According to optB86b-vdW, a neutral vacant Ge site (site 3 of 3) in SnGe<sub>5</sub>Se<sub>6</sub> [No. 6] (24-atom cell, from the pure elements) (remark: doubtful: it includes the strain energy of another functional's geometry) has a formation energy of 0.58 eV.
According to r2SCAN, a neutral vacant Si site (site 4 of 5) in Si<sub>5</sub>C [No. 187] (36-atom cell, Si-rich) has a formation energy of 2.19 eV.
According to PBE, a neutral vacant P site (site 5 of 7) in Al<sub>6</sub>InP<sub>7</sub> [No. 8] (42-atom cell, from the pure elements) (remark: doubtful: it includes the strain energy of another functional's geometry) has a formation energy of 4.12 eV.
At the r2SCAN level, a neutral Hf vacancy in HfTiSi4 [F222] (36-atom cell, from the pure elements) (remark: doubtful: it includes the strain energy of another functional's geometry) shows a formation energy of 3.86 eV.
At the PBEsol level, a neutral vacant Al site (site 2 of 6) in ordered AlP<sub>0.5</sub>As<sub>0.5</sub> [No. 8] (48-atom cell, from the pure elements) shows a formation energy of 4.32 eV.
At the optB88-vdW level, a neutral Si-on-Ge antisite defect in Si<sub>2</sub>GeC [No. 115] (32-atom cell, from the pure elements) (remark: doubtful: it includes the strain energy of another functional's geometry) shows a formation energy of -0.37 eV.
At the LDA level, a neutral vacant As site in CuEuAs [No. 194] (24-atom cell, from the pure elements) shows a formation energy of 3.98 eV.
At the PBE+D3(BJ) level, a neutral P vacancy in Mg4P2Se [P4/mmm] (28-atom cell, from the pure elements) (remark: doubtful: it includes the strain energy of another functional's geometry) shows a formation energy of 0.56 eV.
According to WC, a neutral Au-on-Sb antisite defect in Sn<sub>2</sub>AuSb<sub>2</sub> [No. 2] (30-atom cell, from the pure elements) (remark: doubtful: it includes the strain energy of another functional's geometry) has a formation energy of 0.07 eV.
At the PBEsol level, a neutral vacant O site (site 1 of 2) in ordered Ga<sub>0.5</sub>Al<sub>1.5</sub>O<sub>3</sub> [No. 146] (40-atom cell, from the pure elements) shows a formation energy of 5.63 eV.
According to PW91, a neutral vacant Si site (site 1 of 4) in ordered Si<sub>0.5</sub>Ge<sub>0.375</sub>Sn<sub>0.125</sub> [No. 25] (32-atom cell, from the pure elements) (remark: doubtful) has a formation energy of 2.89 eV.
According to PBEsol, a neutral vacant S site (site 3 of 3) in ordered ZnS<sub>0.75</sub>Se<sub>0.25</sub> [No. 156] (32-atom cell, from the pure elements) has a formation energy of 3.80 eV.
According to PBEsol, a neutral vacant S site (next to 2 Mo and 1 W) in a sheet of MoW<sub>2</sub>S<sub>6</sub> (27-atom cell, from the pure elements) has a formation energy of 3.01 eV.
At the LAK level, a neutral vacant vanadium site in vanadium dioxide(R) (24-atom cell, O-rich) (remark: doubtful: it includes the strain energy of another functional's geometry) shows a formation energy of -1.84 eV.
At the PBE+D3(BJ) level, a neutral vacant In site in ordered In<sub>0.5</sub>Ga<sub>0.5</sub>Se [No. 187] (32-atom cell, from the pure elements) (remark: doubtful) shows a formation energy of 2.46 eV.
At the MACE-MPA-0 (machine-learned potential) level, a neutral Zn vacancy (site 1 of 2) in CdMgZn2S4 [P3m1] (32-atom cell, from the pure elements) shows a formation energy of 3.50 eV.